Crystal & Space group & Functional & Result \\
\hline
tetragonal Co$_{8}$V & I4/mmm, No. 139 & DFT (r2SCAN) & incompressibility 198 GPa \\
orthorhombic UBa$_{3}$Te$_{7}$ & Imm2, No. 44 & r2SCAN+rVV10 & total magnetic moment per atom 0.18 μB per atom \\